First-principles data

- NiAu3 in P6_3/mmc: OFR2 atomic volume 16 A^3/atom
- YPtAu2 in P4/mmm: HSE06 C44 -3.93 GPa
- CaMg2Cu3 in P4/mmm: HSE06 calculated VBM–CBM gap 0.0 eV
- dizirconium silicide in I4/mcm, (001) plane strained biaxially by -0.8%: PBEsol (remark: without LO-TO splitting) maximum zone-center phonon frequency (no LO-TO splitting) 348 cm⁻¹
- cadmium(II) telluride in Cm: HSE06 density 5.636 g cm⁻³, mean nearest-neighbour distance 2.841 Å, average distance between Te and its 4 nearest neighbours 2.842 Å; vs experiment: CdTe (cubic, F-43m): density 5.85 g/cm³
- ScPdCoIn in F-43m: PBEsol N(E) within ~0.2 eV of E_F 0.552 states/eV per atom, avg. Fermi velocity v_F 4.173 10⁵ m/s, spin polarisation near the Fermi level -1.92 %, Voigt–Reuss–Hill shear modulus 50.49 GPa, VRH Young's modulus 134.6 GPa, C11 169.2 GPa
- LaPt4Ag in P-6m2: SG4 (remark: without LO-TO splitting) maximum zone-center phonon frequency (no LO-TO splitting) 230 cm⁻¹
- LaCuNiP2 in I-4m2: PBEsol heat of formation -0.9 eV/atom
- Pd2Au3In3 in P-62m: HSE06 bulk modulus 117 GPa
- SrPbS2 in P4/mmm: PBEsol bulk modulus 57 GPa
- AgCuAl2O4 in P-6m2: r²SCAN effective mass of electrons 0.78 m_e
- In3AlP2Sb2 in Cmm2, cell parameters taken from In3AlP2As2: evGW0@r²SCAN calculated VBM–CBM gap 1.1 eV
- NbPtCuAl in F-43m: PBEsol frequency of the lowest Γ-point optical mode (negative values denote imaginary frequencies) 110.0 cm⁻¹
- LaFeF6 in Fm-3m, (110) plane strained biaxially by -0.8%: r²SCAN calculated VBM–CBM gap 2.7 eV
- spinel nickel orthogermanate, under 12 GPa pressure: HSE12s (remark: without LO-TO splitting) maximum zone-center phonon frequency (no LO-TO splitting) 855 cm⁻¹
- CuI in P-3m1: HSE06+D3 calculated minimum vertical band gap 2.941 eV; vs experiment: CuI (zincblende, F-43m): band gap 3.1 eV
- 3R-molybdenum(IV) selenide in R3m, -2% axial strain in the [11-20] direction: GFN1-xTB (tight binding) (remark: doubtful: it relaxed to a cell whose proportions differ from the given one's by over 8%) atomic volume 20 A^3/atom
- Sc2B in R-3m, cell parameters taken from Y2B: r²SCAN (remark: without LO-TO splitting) maximum zone-center phonon frequency (no LO-TO splitting) 432 cm⁻¹
- HfZr4 in Immm, -1% biaxial strain in the (010) plane: WC N(E) within ~0.2 eV of E_F 0.942 states/eV per atom
- Hf2VC in P6_3/mmc: PBEsol atomic volume 15 A^3/atom
- ZnGa4P4S in R3m: PBEsol (remark: without LO-TO splitting) maximum zone-center phonon frequency (no LO-TO splitting) 378 cm⁻¹
- AlBN2 in Cm, (001) plane strained biaxially by -0.75%: DSH calculated minimum vertical band gap 5.522 eV
- NbMo3CN in Imm2: PBEsol bulk modulus 291 GPa
- CsTlO2 in R-3m, (0001) plane strained biaxially by -2.25%: M05 calculated VBM–CBM gap 3.6 eV
- barium trisulfide in Aea2: PBEsol+D3 (remark: without LO-TO splitting) maximum zone-center phonon frequency (no LO-TO splitting) 463 cm⁻¹
- MoNiRu in P-6m2: LDA N(E) within ~0.2 eV of E_F 1.441 states/eV per atom, avg. Fermi velocity v_F 2.921 10⁵ m/s
- 1T-hafnium(IV) selenide, -0.5% axial strain in the [0001] direction: r²SCAN+D3(BJ) strain-induced change in total energy 0.103 meV per atom, uniaxial stress (tension positive) -0.190 GPa
- NbGeP in P4/nmm: PET-MAD-S 1.6 (machine-learned potential) (remark: without LO-TO splitting) maximum zone-center phonon frequency (no LO-TO splitting) 325 cm⁻¹
- CdPbPAs in R3m: OFR2 atomic volume 28 A^3/atom
- 2H-tantalum(IV) selenide in P6_3/mmc, sheared by +1.12% between the [1-100] and [0001] axes: r²SCAN+D3(BJ) mean nearest-neighbour distance 2.590 Å, shortest bond length from Se to its first coordination sphere 2.590 Å, longest Se bond length in the first coordination shell 2.593 Å
- Sn3Pb5O12 in P1: PBEsol atomic volume 15 A^3/atom
- Ti2GeN in R-3m: HSE06 atomic volume 13 A^3/atom